We ran DFT-r2SCAN on the indium aluminum antimonide In₃AlSb₄ in Pm, monoclinic (remark: without LO-TO splitting) and found that its maximum zone-center phonon frequency (no LO-TO splitting) is 298 cm⁻¹. When the scandium zinc aluminum germanide Sc₃ZnAl₃Ge₂ in P6̄2m, hexagonal is calculated with PET-OMAD-S (machine-learned potential) (remark: without LO-TO splitting), the maximum zone-center phonon frequency (no LO-TO splitting) is 319 cm⁻¹. We ran PBEsol+DMFT on NbFePtPd in I-4m2 and found that its largest long-lived d-shell local moment in the paramagnetic state is 2.005 μB and its maximum equal-time d-shell moment is 2.442 μB. When Mn₂Pb₂S₃Te in Pm, monoclinic is calculated with PBEsol+SOC, the net magnetization is 0.00 μ_B/atom. We ran DFT-r2SCAN on the lanthanum tin selenide La₄SnSe₃ in I4/mmm, tetragonal and found that its length of lattice vector a is 6.246 Å, its cell length c is 12.49 Å, its density ρ is 6.209 g/cm^3, its ⟨d_NN⟩ is 3.106 Å and its avg. distance from Se to its 6 NNs is 3.118 Å. When Na₂KPO₃S in Cm, monoclinic (-1.5% (001) biaxial strain) is calculated with MACE-MPA-0 (machine-learned potential), the cell volume per atom is 16.9 Å³/atom. We ran DFT (LDA) on Re₃TiS₆Te₂ in P3m1, trigonal and found that its net magnetization is 0.00 μ_B/atom. When SrNiZnGe2 in I4mm is calculated with DFT-r2SCAN, the cell volume per atom is 19.0 Å³/atom. We ran DFT-r2SCAN on the beryllium zinc tin arsenide BeZnSn₂As₄ in I4̄, tetragonal and found that its orientationally averaged effective hole mass (harmonic average) is 0.128 m₀. We ran rSCAN on the potassium lithium magnesium telluride KLiMgTe₂ in I4̄m2, tetragonal and found that its cell volume per atom is 31.2 Å³/atom. We ran DFT-r2SCAN on Pd₇In intermetallic in I4/mmm, tetragonal (+3% [100] uniaxial strain, lateral dimensions fixed) (remark: without LO-TO splitting) and found that its maximum zone-center phonon frequency (no LO-TO splitting) is 194 cm⁻¹. When the hafnium palladium silicide HfPd₂Si in P6₃/mmc, hexagonal is calculated with DFT-r2SCAN, the heat of formation is -0.75 eV atom⁻¹.